Calculated properties

We ran ωB97M-V/SMD//B3LYP-D4 on the third transition state in the aqueous cleavage of the Si-Si bond of SiF3-Si(SiH3)3 (a cluster model of silicon) by OH⁻ (3 further explicit waters, etchant at 1 mol/L, associative path; at this point: H transfer) and found that its IAO charge on the central Si atom is 2.10 e and its leaving Si atom charge (IAO) is -0.53 e.
When a suspended (110)-oriented film, 1.13 nm in thickness, of tetragonal MoSi2 (I4/mmm) (5 atomic layers thick, top surface covered by an ordered nitrogen overlayer at 5.6 atoms nm⁻²) is calculated with RPBE on rescaled r2SCAN geometries, the electronic density of states D(E_F) per atom of the conducting material is 0.330 states/(eV atom).
When the initial uptake of HfCl4 with no inhibitor on Cu2O(100) at a bridging OH coverage of 5.6 nm⁻² (a proxy for the native oxide on Cu) versus amorphous SiO2 at a surface OH coverage of 4.1 nm⁻² (precursor pressure at the surface 10 Pa) is calculated with transition-state theory on r2SCAN+rVV10 (no better than guessing on published processes) (remark: this method missed its lab check on sticking probabilities; first steps on ideal surfaces, not a film's selectivity; one patch of a glass that a learned potential made; the slab has a lower form; this approach missed its lab check on selectivity), the log10 of the uptake rate on oxidised Cu over that on SiO2 at 150 °C is 0.0, the log10 of the uptake rate on oxidised Cu over that on SiO2 at 250 °C is 0.0 and the log10 of the uptake rate on oxidised Cu over that on SiO2 at 350 °C is 0.0.
When a Ge-site vacancy (VGe) in argutite (GeO2) (charge -2, spin 1, about Ci symmetry, nucleus: O with 3 Ge at 1.88 to 1.93 Å, 2.48 Å from the atom with the most spin, mean of 2 alike) is calculated with DFT-HSE06, the ¹⁷O A_iso is -7.61 MHz, the anisotropic ¹⁷O hyperfine coupling constant b (A∥ = a + 2b) is -6.35 MHz, the nuclear quadrupole coupling constant of ¹⁷O is 7.12 MHz, the EFG asymmetry (V_xx − V_yy)/V_zz is 0.08, the Voronoi atomic spin population ρ is 0.067 electrons and the integrated s spin density inside the atomic PAW sphere is 0.002 electrons.